r²SCAN+rVV10 run on HfCl4 adsorbed on Ge(111), with one Cl on each top Ge atom, coverage 0.80 per nm², intact finished: d_min(Hf_ads···Cl_surf), nonbonded = 4.35 angstrom, largest Hf-Cl bond length change upon adsorption = 0.002 angstrom
RPBE//rev-vdW-DF2 run on CH2N adsorbed on Si-terminated C54-TiSi2(111) (remark: the same calculation in rev-vdW-DF2 missed its lab check) finished: energy of formation from CH₄(g), NH₃(g) and H₂(g) = 2.00 eV
rev-vdW-DF2 run on CH₃CH₂CH₂CH₃* → CH₃CH₂CH₂CH₂* + H* on Al/Ni-terminated NiAl(110) (remark: not checked against measurements) finished: energy change of the surface reaction, each species adsorbed on its own = 0.73 eV
r²SCAN+rVV10 run on HCl on clean Ti(0001), coverage 0.84 per nm², reacted: split into Cl (on Ti) and H (on Ti), 1 Cl-H bond opened (remark: the slab's magnetism is unchecked; the slab's magnetism is probably much exaggerated) finished: change in surface work function due to the adsorbate = 0.02 eV, size of the Hirshfeld-partitioned spin moment on the adsorbed species = 0.20 Bohr magnetons
PBEsol + dilute-defect thermodynamics run on Al₃V intermetallic (space group I4/mmm), TiAl3-type (D0_22), 0.2 at.% V-rich (remark: the same calculation in r2SCAN missed its lab check on diffusion in compounds; uses lower magnetic states in which it wasn't relaxed) finished: apparent c-axis diffusion activation energy at 300 °C, Al antisite–vacancy complex mechanism, formation plus migration = 9.84 eV
r²SCAN+rVV10 run on free-standing ZrO₂ slab (parent phase: monoclinic P21/c, orientation: (111), cation layers: 5), 4 O removed per 49 Å² of each surface, with 2 F added in place of each (remark: not checked against measurements) finished: cation layer 1 effective coordination number (layers numbered from the surface, mean of top and bottom) = 6.2, cation layer 2 effective coordination number (layers numbered from the surface, mean of top and bottom) = 6.7, cation layer 3 effective coordination number (layers numbered from the surface, mean of top and bottom) = 6.7
HSE06-D3(BJ)//r²SCAN+rVV10 with a CCSD(T) cluster correction run on Si(110) surface with each topmost Si atom bonded to one H atom, etch step (*Si)(*SiH)2SiF + HF(g) + HF(g) → (*SiH)2SiF2 + *SiH + HF(g) (HF breaking the Si-Si back bond, with a second HF as the proton's relay), lateral cell size: 1.25 nm² (remark: r2SCAN+rVV10 missed its lab check on barriers) finished: energy barrier from the adsorbed reactants to the transition state = 2.12 eV, ΔE_TS vs. isolated reactants = 1.52 eV, reverse barrier from an intermediate = 2.68 eV
transition-state theory on r²SCAN+rVV10 run on Mo (110), bare, Mo(C6H6)2 adsorbed on a full inhibitor layer of acetylacetone (enol) (bound by Hacac → C5H7O2* + ½ H2; 3.3 per nm²), less one molecule per cell,, 1.54 nm² periodic slab model (remark: not checked against measurements; a structure isn't fully relaxed; with estimated vibrations) finished: Arrhenius activation energy E_a,des for desorption of the intact molecule, T = 250 °C = 0.70 eV, log10 of the pre-exponential factor for molecular desorption in s⁻¹ at 250 °C = 16.4, log10(k_des/s⁻¹) for molecular desorption at 150 °C = 8.1, log10(k_des/s⁻¹) for molecular desorption at 250 °C = 9.7, log10(k_des/s⁻¹) for molecular desorption at 350 °C = 10.8
RPBE//r²SCAN+rVV10 run on H-covered Si(001)-(2×1) with rebonded SB step edges, apart from the reacting sites, reaction AsH3(g) → AsH2* + H* (dissociative adsorption) at two neighbouring rebonded atoms at a step's foot (bare Ge and bare Ge), 4.73 nm² simulation cell (remark: not checked against measurements) finished: adsorption energy before reaction (negative if bound) = -0.38 eV, reaction energy relative to the separated reactants = -1.66 eV
HSE06 + Boltzmann transport with a constant relaxation time run on ZrP (space group Fm-3m), r2SCAN structure (remark: the same calculation in r2SCAN missed its lab check on Hall coefficients for a constant mean free path) finished: ordinary Hall effect (OHE) coefficient at 295 K (weak field, negative for electrons) = -1.97 ×10⁻¹⁰ m³/C
r²SCAN-D4//ωB97X-D3(BJ) run on gas-phase dissociative electron attachment e⁻ + (SiMe2OMe)2O → (CH3)2SiOSi(CH3)2OCH3 + OCH3⁻, parent molecule: 1,3-dimethoxytetramethyldisiloxane (remark: not checked against measurements) finished: reaction threshold energy from thermochemistry at 0 K = 3.49 eV
PBEsol ΔSCF on r²SCAN+rVV10 geometries run on SiO₂ (amorphous, 4.1 surface OH per nm²), Cl atom (in ClHHfO; bonded to Hf; accepting an H bond from O) of the adsorbed product of the step (O)2HfCl2* + H2O → (O)2HfCl(OH)* + HCl (earlier: HfCl4 binds at O-H and loses Cl as HCl, then the grafted group loses Cl as HCl to another O-H), at a coverage of 0.69/nm² (remark: its lab check passed, but had no case like this; one small patch, and a learned potential made the glass; the surface is metastable, as it has a lower form; the product may have lower forms) finished: BE(Cl 2p3/2) relative to E_vac of the surface prior to adsorption (single-line experimental calibration) = 205.07 eV
DFT (r2SCAN) run on Ir (space group Fm3̄m), freestanding 3.08 nm thick membrane with (100) surface orientation, made, 16 ML, T = 300 K, I ∥ [001] (remark: not checked against measurements) finished: ballistic-limit G/W (chemical potential shift Δμ = -0.2 eV) = 66.3 G₀/nm, ballistic-limit G/W (chemical potential shift Δμ = -0.1 eV) = 67.5 G₀/nm, ballistic-limit G/W (chemical potential shift Δμ = +0.1 eV) = 69.8 G₀/nm, ballistic-limit G/W (chemical potential shift Δμ = +0.2 eV) = 69.6 G₀/nm
DFT (r2SCAN) run on non-crystalline Ga₂O₃, Ga atom (bonded to 5 O; 3.68 Å from the defect) at an O vacancy (charge 0; the missing O was bonded to 4 Ga; nearest metals Ga at 1.4 Å, Ga at 2.0 Å, Ga at 2.1 Å, Ga at 2.2 Å and Ga at 3.4 Å) (remark: such values missed their lab check; a learned potential made the glass) finished: C_Q(⁷¹Ga) = -13.0 MHz, electric field gradient asymmetry parameter = 0.77
DFT (r2SCAN) run on O vacancy with one H inside, in amorphous InZnO (cation ratio In:Zn = 1:5), charge: +1, H–Zn bond: 1.80 Å, H–In bond: 1.91 Å, nearest O to H: 3.01 Å (remark: a learned potential made the glass; this method's wavenumbers just missed their lab check) finished: maximum harmonic vibrational wavenumber of H = 1216 cm-1, net Bader charge of H = -0.45 e
rev-vdW-DF2 run on CH₂CN* + O* → CHCN* + OH* on Ni(111) finished: d_TS(C-H), breaking bond = 1.45 angstrom, hydrogen-oxygen distance in the activated complex (bond being formed) = 1.25 angstrom, modulus of the imaginary harmonic frequency of the transition structure on a rigid slab = 1535 cm-1, total net Bader charge of the adsorbed species in the TS geometry = -1.46 e, zero-point energy contribution to the forward activation barrier = -0.16 eV
HSE06 (relaxed in HSE06) + transition-state theory with r²SCAN prefactors run on H at an interstitial site in a-InGaZnO₄, 168-atom cell, configuration 6 (remark: a learned potential made the glass; the activation energy is too high, to judge by measurements) finished: Arrhenius activation energy of the defect diffusivity (q = +1, 100–400 °C) = 1.35 eV, log10 of the diffusion prefactor in cm²/s (charge +1, 100 to 400 °C) = -1.6
B2GP-PLYP-D3(BJ)//ωB97X-D3(BJ) run on gas-phase dipolar dissociation e⁻ + P(CF₃) → CF₃⁺ + P⁻ + e⁻ (remark: not checked against measurements) finished: reaction threshold energy from thermochemistry at 0 K = 10.94 eV
transition-state theory on r²SCAN+rVV10 run on Cu (111), bare, reaction Hf(NMe2)4 → C8H23HfN4* + H* (by C-H scission; Hf(NMe2)4 = tetrakis(dimethylamido)hafnium) at a full inhibitor layer of pyridine (bound by pyridine → C5H4N* + ½ H2; 4.7 per nm²), at a gas pressure of 10 Pa, in a 1.48 nm² simulation cell (remark: not checked against measurements; the inhibitors move aside, over an unknown barrier; with estimated vibrations) finished: activation energy for reaction out of the adsorbed state from the Arrhenius equation at 250 °C = 2.56 eV, log10 of the pre-exponential factor for the reaction from the adsorbed state in s⁻¹ at 250 °C = 9.9, log10(k/s⁻¹) from the adsorbed state at 250 °C = -14.8, log10 of the reactive sticking probability at 250 °C = -28.7
scalar-relativistic r²SCAN run on free pair of neutral magnesium and aluminum atoms, lowest-lying electronic state obtained finished: highest occupied orbital eigenvalue ε_H at 0.8 Å = -4.99 eV, highest occupied orbital eigenvalue ε_H at 0.9 Å = -5.04 eV, highest occupied orbital eigenvalue ε_H at 1 Å = -5.04 eV, highest occupied orbital eigenvalue ε_H at 1.1 Å = -5.02 eV, highest occupied orbital eigenvalue ε_H at 1.2 Å = -4.99 eV, highest occupied orbital eigenvalue ε_H at 1.3 Å = -4.99 eV
optB88-vdW//rev-vdW-DF2 run on dissociation of adsorbed SiI₃N(CH₃)₂ into adsorbed N(CH₃)₂ and SiI₃ on the Si-terminated TaSi₂(101̄2) surface (remark: not checked against measurements) finished: energy change of the surface reaction, each species adsorbed on its own = -1.25 eV
r²SCAN-D4/SMD//B3LYP-D4 run on the aqueous oxidation of the Si-Si bond of SiH(SiH3)2-SiH3 (a cluster model of silicon) by H2O2 with H3O⁺, 3 further explicit waters, etchant at 1 mol/L, its parts already together, one-step oxidation (remark: this method missed its lab check; the change with temperature is unreliable) finished: log10 k (Eyring, per bond, k in s⁻¹, 80 °C, 1 M preassociated etchant) = -2.0
rev-vdW-DF2 run on reaction chd(g) → 4 C(s) + 2 CH4(g), chd: 1,3-cyclohexadiene (remark: not checked against measurements) finished: electronic energy change of the reaction, ΔE = -2.61 eV, ΔG at 200 °C with each gas at 1 bar = -3.19 eV, ΔG at 300 °C with each gas at 1 bar = -3.29 eV, ΔG at 400 °C with each gas at 1 bar = -3.38 eV
r²SCAN+rVV10//rev-vdW-DF2 run on the reaction Ru(CH2CHCHCH2)* → Ru(CH2CHCHCH)* + H* on Ru(0001) (remark: the same calculation in rev-vdW-DF2 missed its lab check) finished: activation energy from the adsorbed reactant = 0.37 eV